DFT results

Crystal & Symmetry & System & Method & Mean atomic volume [Å^3/atom] \\
\hline
orthorhombic Ta2Ir5Co & Amm2 & -0.5% biaxial strain in the (001) plane & r2SCAN & 14 \\
tetragonal TaW5Mo4 & P4/mmm & - & r2SCAN & 16 \\